Simulation summary

According to r²SCAN, the 13 O atoms (those within 4 Å of the defect) at an O vacancy holding one H (charge -1; as H on metal; the missing O was bonded to 3 Ga; nearest metals Ga at 1.8 Å, Ga at 1.8 Å, Ga at 2.6 Å, Ga at 3.4 Å and Ga at 3.5 Å) in amorphous indium gallium oxide with an atomic In:Ga ratio of 1:5 (remark: not checked against measurements; a learned potential made the glass; metals trap two of the electrons, and in HSE06 such forms are almost never as stable as charge +1; includes a lasting rearrangement of the glass; without the cell's charged background, about 0.2 eV higher per unit of positive charge) has an average defect-induced change in the initial-state O 1s binding energy of the same atoms of -0.05 eV.

According to RPBE//rev-vdW-DF2, the splitting of surface-bound CH3CH2OH into surface-bound CH3CHOH and H on the iridium (111) surface already carrying 1.9 cyclopentadienyl ligands per square nanometer (surface cell area 1.61 nm²) (remark: the layer has a lower arrangement that the search missed) has a reverse activation barrier from the separately adsorbed products of 0.66 eV.

According to r2SCAN on HSE06 geometries, O on P's site next to a vacancy of Ga in zinc-blende GaP (F-43m) (charge 0, spin 1, about C3v symmetry, nucleus: Ga with 4 P at 2.34 to 2.37 Å, 2.34 Å from the atom with the most spin, mean of 3 alike) (remark: the isotropic part lacks core polarization; in a test radical the isotropic part was over 25% off the all-electron value) has an A_iso(⁶⁹Ga) of -21.3 MHz and an anisotropic part (A∥ − a_iso)/2 of the ⁶⁹Ga hyperfine interaction of 0.70 MHz.

At the HSE level, Si on Hf's site next to a vacancy of O in HfZrO4 (Pc) (polar orthorhombic phase, Hf and Zr in alternate (001) planes, charge -1, spin 1/2, on the O site with 2 Hf and 1 Zr at a mean 2.11 Å, about C1 symmetry, nucleus: O with 2 Zr at 2.05 to 2.13 Å and 1 Hf at 2.09 Å, 3.04 Å from the atom with the most spin) shows a p-projected spin magnetization within the atom's PAW sphere of 0.004 electrons.

According to HSE06 on r2SCAN geometries, a Zn atom (bonded to 4 O at 1.88 to 2.06 Å) in amorphous In-Ga-Zn oxide (In:Ga:Zn = 5:1:6) (defect-free, quenched sample 5) (remark: such values missed their lab check; a learned potential made the glass) has a ⁶⁷Zn quadrupolar coupling constant C_Q of -27.2 MHz.

At the ωB97M-V//r2SCAN+rVV10 level, the reaction N2H4(g) + H* → N2H3* + H2(g) (exchange with a surface group; the molecule's H atom bonds to the surface group's H atom, and the rest of the molecule stays on the surface) at a surface In atom on InN(0001) surface with hydrogen adatoms (three-quarters of the surface atoms H-terminated, A = 1.30 nm² per cell) (remark: not checked against measurements; other bonds change too) shows an energy barrier measured from the adsorbed state of 0.98 eV, a transition-state energy relative to the separated reactants of -1.02 eV, a reverse barrier (from the adsorbed state) of 0.79 eV and an overall energy barrier including desorption (largest rise from any state to a later one) of 1.01 eV.

According to r2SCAN+rVV10, the band of the wag of BH2 bonded to B (mixed with the wag of H bonded to two B; torsion of BH2 bonded to B; one mode per cell) at the reacting site after the step Si-H* + B2H6 → Si-B2H5* + H2 on hydrogen-terminated silicon (100)-(2×1) with one hydrogen atom at each end of every dimer (cell area 1.2 nm²) (remark: not checked against measurements; the product may have lower forms) has an absolute IR intensity A per cell (E-field perpendicular to the surface) of 0.9 km/mol.

At the LAK on r2SCAN geometries level, an H atom (neighbours Zn at 1.64 Å (which has 3 O), In at 2.08 Å (6 O); nearest O at 2.41 and 2.65 Å) at an O vacancy with one H 4.2 Å away (charge -1; as H on metal; the missing O was bonded to 2 In, 1 Ga and 1 Zn; the metals nearest to the vacant site are In at 1.6 Å, In at 2.0 Å, Zn at 2.2 Å, Ga at 3.3 Å and Ga at 3.4 Å) in InGaZnO4 in the amorphous phase (remark: such values missed their lab check, which had only other elements; a learned potential made the glass; metals trap two of the electrons, and in HSE06 such forms are almost never as stable as charge +1) shows a NQCC C_Q for ²H of 0.074 MHz and an electric field gradient asymmetry parameter of 0.07.

At the HSE06 on r2SCAN geometries level, an O atom (bonded to 1 Ga and 2 Zn; 1.72 Å from the defect) at interstitial H (charge -1; as a hydroxyl; nearest metals Ga at 2.4 Å, Ga at 2.5 Å, Zn at 2.8 Å, Ga at 2.8 Å and Zn at 3.3 Å) in amorphous gallium zinc oxide with an atomic Ga:Zn ratio of 1:2 (remark: such values missed their lab check; a learned potential made the glass; it may ionize in a larger cell; metals trap two of the electrons, and in HSE06 such forms are almost never as stable as charge +1; includes a lasting rearrangement of the glass; the sign means little, as η is near 1) shows a ¹⁷O quadrupole coupling constant (C_Q) of -2.89 MHz.

According to ωB97X-D3(BJ), gaseous TiF4(CO)⁻ (doublet, in loosely held pieces, anion of: carbonyltetrafluorotitanium) has a zero-point energy EZP of 0.361 eV, a lowest normal-mode frequency (harmonic) of 19 1/cm and a maximum harmonic vibrational wavenumber of 2227 1/cm.

At the HSE level, H interstitial defect in the vicinity of the monoclinic ZrO2(001)/a-SiO2 interface (0.1 Å from interface 1 in a-SiO2, bonded to 1 O for q = +1 and to 1 Si + 1 Zr for q = -1) (remark: one site in one model; the H stays a proton, with its electrons on the stack's own atoms; a charge may be bound only by the small cell; this method missed its lab check) shows a Fermi-contact term A_iso for Zr-91, atom of highest spin density, q = 0 of 54.8 MHz.

According to transition-state theory on HSE06-D3(BJ)//r2SCAN+rVV10, the reaction SbH3(g) → SbH2* + H* (dissociative adsorption; SbH2 goes to the Sn atom and H to the Ge atom) at the two atoms of one dimer (bare Ge and bare Sn) on otherwise hydrogen-terminated Ge(001) 2x1 surface (2.56 nm² surface cell) (remark: r2SCAN+rVV10 missed its lab check on barriers; one fragment hasn't reached its own site) has a log10 of the number of barrier crossings per second per free site from the gas at 1 Torr, 500 °C of 4.5, a log₁₀ of the first-order rate constant for reaction from the adsorbed state, in s⁻¹, at 300 °C of 7.4, a log₁₀ of the first-order rate constant for reaction from the adsorbed state, in s⁻¹, at 400 °C of 8.1 and a log₁₀ of the first-order rate constant for reaction from the adsorbed state, in s⁻¹, at 500 °C of 8.7.

At the RPBE//rev-vdW-DF2 level, the reaction RuOF4* → RuOF3* + F* on Ru(0001) precovered with 7.9 NH per nm² (1.02 nm² cell) (remark: the barrier may be too high, as the path starts above the reactants' lowest state; the layer rearranges into a higher form than its reference, and a lower one may exist) shows a transition-state energy relative to the gas-phase reactant of -1.51 eV and a ΔEa,app (covered − clean), with gas-phase reference states of 1.33 eV.

At the DD-r2SCAN level, the germanium-fluorine pair (Ge_Ga–F_N) in GaN (total spin moment of 1 μB in the +2 charge state and 0 μB in the +1 charge state) (remark: one charge is never the lowest (negative U); the pair isn't bound at some charges; such values missed their lab check) shows a structural relaxation energy of the q = +2 state from the atomic positions of the q = +1 state of 1.01 eV, a Huang-Rhys parameter for charge state +2, from the relaxed geometry of charge state +1 of 29, a ħΩ (charge +2, +2/+1 configuration coordinate) of 32 meV, a structural relaxation energy of the q = +1 state from the atomic positions of the q = +2 state of 1.04 eV, a Huang-Rhys parameter for charge state +1, from the relaxed geometry of charge state +2 of 29 and a ħΩ (charge +1, +2/+1 configuration coordinate) of 33 meV.

According to CCSD(T)//ωB97X-D3(BJ), the gas-phase dissociative electron attachment e⁻ + AcOnBu → CH3C(O)OCH2 + nPr⁻ (parent molecule: butyl acetate) (remark: not checked against measurements; a structure keeps a stray imaginary mode) has a thermochemical threshold at 0 K of 3.81 eV.

According to HISS, the oxygen-hydrogen pair (O_i–H_i) in monoclinic HfO2 (total spin moment of 1 μB in the 0 charge state and 0 μB in the -1 charge state) (remark: one charge is never the lowest (negative U); such barriers missed their lab check, and real ones can be far lower) has a classical electron trapping barrier from configuration-coordinate potential energy curves, defect charge 0 before capture of 0.86 eV and a Marcus barrier for conduction-band electron capture by the 0 charge state of 1.07 eV.

At the r2SCAN on HSE06 geometries level, a platinum interstitial defect in 4H-SiC (P6_3mc) (4H polytype, charge +1, spin 1/2, about C1 symmetry, nucleus: C with 4 Si at 1.80 to 1.90 Å, 2.84 Å from the atom with the most spin) (remark: in a test radical the isotropic part was over 25% off the all-electron value) shows an isotropic HFCC for ¹³C of 24.7 MHz and an anisotropic ¹³C HFC A_aniso (A∥ = A_iso + 2A_aniso) of 5.36 MHz.

At the HSE level, substitutional Ga on an Al site near the amorphous Al2O3/amorphous InGaZnO4 interface (a-Al2O3 side, 1.3 Å from interface 2, site with 4 O nearest neighbors) (remark: one site in one model; shallow levels aren't counted) shows a q for E_VBM ≤ EF ≤ E_CBM in a-InGaZnO4 of 0.00 e.

According to r2SCAN+rVV10, a Cl atom (in Cl4W; bonded to W, and to Ti of the surface; one of 4 alike) of reacted WCl6 (split into Cl4W (on N and Ti) and 2 × Cl (on Ti)) on pristine TiN (100) facet (surface coverage 0.86 nm⁻²) (remark: other products may be lower) has a r(Cl-W) of 2.42 Å, a Cl–Ti(surf) bond length of 2.47 Å and a height along the surface normal, measured from the adsorbate-free slab's topmost heavy atom of 2.4 Å.

At the HSE level, the germanium-aluminum pair (Ge_C–Al_C) in cubic diamond (C) (ground-state structure at each charge state q) (remark: the pair may not be bound) shows a minimum principal component of the elastic dipole tensor for q = 0 (positive = expansive) of 33.7 eV, a median of the three elastic dipole tensor eigenvalues for the defect with charge 0 (positive when the crystal tends to expand) of 67.6 eV and a highest principal component of the elastic dipole tensor, P_max (charge state 0, positive for expansion of the host) of 67.6 eV.

According to HSE06 on r2SCAN geometries, a Ga atom (bonded to 4 O at 1.80 to 1.90 Å) (the 2nd highest in coupling of 5 such) in amorphous indium gallium oxide with an atomic In:Ga ratio of 1:2 (non-defective cell, melt-quench realization 6) (remark: such values missed their lab check; a learned potential made the glass) has a ⁷¹Ga quadrupole coupling C_Q (eQV_zz/h) of 20.7 MHz.

According to HISS, interstitial O near the interface of HfO2/SiO2 on Si(110) (0.4 Å into the Si from interface 1, the upper (110) face of Si against SiO2, bonded to 2 Si at charge 0, bonded to 2 Si at charge -2) (remark: one site in one model; one charge is only metastable; its depth differs with its charge; the same calculation in HSE06 missed its lab check) has a thermodynamic charge-state transition energy (0/-2) from the top of the silicon valence band of 2.26 eV.

According to rev-vdW-DF2, SiH3CH3* on Si-terminated C54-TiSi2(111) with 10.3 preadsorbed CH3* per nm² (surface cell area 1.36 nm²) (remark: this method missed its lab check on clean surfaces; the surface itself rearranges; the layer rearranges into a lower form than its reference; the layer has a lower arrangement that the search missed; may include a further rebuilding of the surface; it binds differently on the clean surface) has a change in adsorbate binding energy from the clean surface (positive = weakened, negative = strengthened) of 0.18 eV.

At the GGA-PBEsol level, the band of the O-H stretch of hydrogen-bonded OH bonded to Hf and two La (one mode per cell) at the reacting site before the step O-H* + O-HfCl3* → (O)2HfCl2* + HCl (earlier: HfCl4 binds at O-H and loses Cl as HCl) on hydroxylated (0001) surface of hexagonal La2O3 with 10.0 OH groups per square nanometer (cell area 1.2 nm²) (remark: not checked against measurements; one of several forms of this termination; rough, from few k-points) shows an in-plane IR intensity per cell (x + y) of 2300 km/mol.

According to r2SCAN+rVV10, the band of the rock of CH3 bonded to N (mixed with the antisymmetric N-C stretch of CH3 bonded to N; the lower in wavenumber of 2 such; 9 modes per cell) at the reacting site after the step Hf-O-H* + Zr(NMe2)4 → Hf-O-Zr(NMe2)3* + HNMe2 (earlier: HfCl4 binds at O-H and loses Cl as HCl, then H2O replaces the grafted group's Cl with OH, releasing HCl (three times)) on hydroxylated (101) face of α-cristobalite SiO2 with 4.9 OH nm⁻² present as single silanols (cell area 1.6 nm²) (remark: such values missed their lab check in r2SCAN+rVV10; the product may have lower forms) has an ω_harm (intensity-weighted mean) of 1093 1/cm and a harmonic frequency of the deuterated isotopologue (D replacing H) of 835 1/cm.

According to r²SCAN, extra O atom at an interstitial site near the amorphous SiO2/amorphous InGaZnO4 interface (4.7 Å into the amorphous InGaZnO4 from interface 1, bonded to 1 In + 1 O + 1 Zn at charge +2, bonded to 1 Ga + 1 In + 1 Zn at charge -2, Fermi level at the VBM of amorphous InGaZnO4, against O2 molecules) (remark: one site in one model; not converged with the cell's size; its depth differs with its charge; not checked against measurements) has a formation energy (q = +1) of 0.63 eV.

According to r2SCAN+rVV10 on rev-vdW-DF2 geometries, an ordered monolayer of the amine C8H19N (R-NH2 → RNH2*, R = octyl) on (111) face of bare platinum (molecular coverage 3.75 nm⁻², 1 per periodic cell) (remark: this kind of calculation missed its lab check; such changes were mostly too negative) has a ΔΦ of -3.21 eV.

According to r²SCAN, an O atom (bonded to 1 In, 1 Ga and 2 Zn; 3.32 Å from the defect) at an O vacancy (charge 0; the missing O was bonded to 1 Ga and 3 Zn; nearest metals Zn at 1.4 Å, Ga at 1.6 Å, Zn at 2.4 Å, Zn at 2.6 Å and Zn at 3.3 Å) in amorphous indium gallium zinc oxide with an atomic ratio of In:Ga:Zn = 1:3:6 (remark: such values missed their lab check; a learned potential made the glass; includes a lasting rearrangement of the glass) has a ¹⁷O quadrupole coupling constant (C_Q) of 1.63 MHz and an electric field gradient asymmetry parameter of 0.70.

According to r²SCAN, an O atom (of a hydroxyl; neighbours Ga at 1.89 Å (which has 4 O), Ga at 1.89 Å (4 O); H at 0.973 Å; 0.97 Å from the defect) at interstitial H (charge +1; as a hydroxyl; nearest metals Ga at 2.4 Å, Ga at 2.4 Å, Ga at 2.8 Å, Ga at 3.0 Å and Ga at 3.1 Å) in amorphous Ga-Zn oxide (Ga:Zn = 5:1) (remark: such values missed their lab check; a learned potential made the glass) has a ¹⁷O quadrupole coupling constant (C_Q) of 7.96 MHz and an electric field gradient asymmetry parameter of 0.59.

According to r2SCAN+rVV10//rev-vdW-DF2, the reaction CH2CHCHCH* + O* → CH2CHCCH* + OH* on Rh(100) (remark: not checked against measurements) has a reaction energy with each species adsorbed separately of -0.42 eV.

According to harmonic transition-state theory on optB88-vdW//rev-vdW-DF2, the MoSi2(110) surface step CH3OH(a) → CH2OH(a) + H(a) (tetragonal phase, Mo/Si-terminated) (remark: the same calculation in rev-vdW-DF2 missed its lab check on barriers; the barrier may be too low, as DFT didn't follow the whole path) has a log10 of the forward rate constant in s⁻¹ at 200 °C of -0.2, a log10 of the forward rate constant in s⁻¹ at 300 °C of 2.1, a log10 of the forward rate constant in s⁻¹ at 400 °C of 3.6, a log10 of the reverse rate constant in s⁻¹ at 300 °C, per site at unit coverages of 5.5 and a log10 γ at 300 °C, γ = reaction probability per gas-surface collision of -6.7.

At the PBE0-D3(BJ)/SMD//B3LYP-D4 level, Sn–O bond cleavage in Sn(OH)2F-OSn(OH)3 (a cluster model of SnO2) by H3PO4 in aqueous solution (microsolvated by 3 extra waters, 1 mol/L etchant, metal binds the entering ligand first) (remark: this method missed its lab check; no saddle was found, so a constrained structure stands in for it; includes the metal's uptake of water; the metal may hold too few waters; forms with a further bridge, which can be much lower, were left out) shows a G_rel of transition state 2 (H transfer and Sn–O bond rupture, 25 °C, zero at the isolated reactants) of -64.9 kJ mol⁻¹.